First-principles data

[RPA on RPBE's orbitals, for r2SCAN's lowest face] BaBe3O4 (P-62c): surface energy in the random phase approximation = 0.81 J/m2
[r²SCAN] Ga27As26N (P1): incompressibility = 74 GPa
[r2SCAN+U] Cr8TiSn7As8O48 (C2): ΔH_f = -1.91 eV atom⁻¹
[r²SCAN] Y2Ni3Si6 (P-3m1): ΔH_f = -0.68 eV atom⁻¹
[r²SCAN] NaCa3GeSe3 (I-43m): shear modulus = 22 GPa, Young's modulus = 55 GPa
[r²SCAN] ZnBeGe2N4 (I-4): incompressibility = 197 GPa
[r²SCAN] PdGeSb (P213): magnetization M = 0.00 μB per atom
[r²SCAN] CaY3CuAu3Si4 (P-6m2): magnetization M = 0.00 μB per atom
[r²SCAN] ZrTiW2N5 (R3m): ΔH_f = -0.96 eV atom⁻¹
[r²SCAN] AcCo2Si2 (P4/nmm), (103) facet: electron work function = 3.72 eV
[r2SCAN+rVV10] MgRhSb (F-43m), (111) facet: surface energy per unit area = 1.16 J/m2
[r²SCAN] Pb2Gd22O35 (P2/m): V/N = 14.9 Å3/atom
[r2SCAN-L] NiAs-type PtSb (P63/mmc): magnetization M = 0.00 μB per atom
[the study of a molecule's splitting in DFT (r2SCAN, on a path from the gas that only a learned potential relaxed)] W2NiP4 (R-3m), (0001) surface (remark: on (0001)): H2S dissociation barrier starting from the gas-phase molecule at the r2SCAN level = 0.00 eV
[r2SCAN+rVV10] NaLiBi2Te2Se2 (R-3m): calculated min. direct gap = 1.54 eV
[HSE06] AgGa7Ti8O28 (P1): V/N = 12.9 Å3/atom
[DD-r2SCANH with spin-orbit coupling] ZnTe (F-43m): calculated energy gap = 2.20 eV [experiment: band gap 2.25 eV (zinc blende)]
[HSE06] RbKHfO2(O2) (Pca21): calculated energy gap = 5.59 eV
[r²SCAN] NaBeN (Cmce), neutral N monovacancy (remark: unsure): net moment change per monovacancy (ΔM_vac) = 0.00 μ_B
[r²SCAN] Mn12Tl3Al14 (P4/mmm): shear modulus = 38 GPa, Young's modulus = 96 GPa
[r2SCAN+rVV10] Sr2BiBr (I41/amd): magnetization M = 0.00 μB per atom
[r2SCAN+rVV10] Ga8RhO12F3 (P-3): ΔH_f = -2.10 eV atom⁻¹
[r²SCAN] RbAc6P5Te2 (R-3m): incompressibility = 51 GPa
[r2SCAN+rVV10] LiBaPt (P4/nmm): magnetization M = 0.00 μB per atom